Within HSE06, Sr2Pb7O16 (R-3) is found to have a calculated band-gap energy of 0.8 eV.
As measured, In0.25Ga0.75As (alloy, F-43m) has a band gap of 1.18 eV (film, strained on GaAs, optical measurement). Within HSE06, luzonite-type InGa3As4 is found to have a calculated band-gap energy of 1.0 eV.